According to PBEsol, TiWCoCu [Pmmm, orthorhombic] (-1% uniaxial strain along [001]) has a density of states within about 0.2 eV of the Fermi level of 0.881 states/eV per atom, a mean Fermi velocity of 3.781 10⁵ m/s, an energy relative to the unstrained cell of 0.636 meV/atom and a uniaxial stress, positive in tension of -1.248 GPa. At the r²SCAN level, CaCu4As2 [R-3m, rhombohedral] shows a lattice constant a of 4.119 Å, a lattice constant c of 22.66 Å, a density of 6.645 g/cm³, a mean distance to the nearest neighbour of 2.517 Å, a shortest distance from Cu to its first shell of neighbours of 2.434 Å and a longest distance from Cu to its first shell of neighbours of 3.036 Å. According to LDA, PbS2 (lead(IV) sulfide) [P42/mnm, tetragonal] (remark: without LO-TO splitting) has a highest zone-center phonon of 304 cm⁻¹. According to r²SCAN, Ta2O5 (tantala) [Pmmn, orthorhombic] (+1.5% biaxial strain in the (001) plane) has a longest distance from O to its first shell of neighbours of 2.234 Å and a strain normal to the (001) plane of -0.608 %. According to SOGGA, ZnSe (zinc selenide) (-1.5% uniaxial strain along [001]) (remark: doubtful) has a static dielectric constant of 10.1. In experiments on unstrained ZnSe (zincblende, F-43m), the static permittivity is 9.2. According to PET-OMat-S (machine-learned potential), SrCaPb2TeSe3 [Pm] has an elastic Debye temperature of 210.6 K. According to PET-OMAD-S (machine-learned potential), CdZn3Se3Te [Cm, monoclinic] has a volume of 25.1 Å³ per atom. At the SevenNet-0 (machine-learned potential) level, Hf2RuSi2 [Immm, orthorhombic] (remark: without LO-TO splitting) shows a highest zone-center phonon of 396 cm⁻¹. According to r²SCAN, Ba2Sc2Si2O [I4/mmm] has a volume of 24.7 Å³ per atom. At the HSE06 level, AlAgSeS [P3m1, trigonal] shows a calculated smallest direct gap of 1.953 eV. At the PBE0-1/3 level, Al2CO (aluminum monoxycarbide) [P-4m2, tetragonal] shows a calculated smallest direct gap of 3.666 eV. According to DD-RSH-CAM, elpasolite Cs2NaLuF6 has a calculated smallest direct gap of 13.06 eV. At the AM05 level, CsLaTe2O8 [P-3m1, trigonal] shows a calculated smallest direct gap of 3.050 eV. At the SCAN level, CdCo3Al2 [P4/mmm, tetragonal] shows a volume of 12.2 Å³ per atom. At the SG4 level, MgBe2SeS2 [Cc, monoclinic] (+2.4% uniaxial strain along [001], other dimensions held) shows a lowest optical phonon at the zone centre (negative if imaginary) of 86.56 cm⁻¹. According to TPSS, Ta2WNb [F-43m, cubic] (on the lattice of Ta2WMo) has a density of states within about 0.2 eV of the Fermi level of 0.984 states/eV per atom and a mean Fermi velocity of 6.524 10⁵ m/s.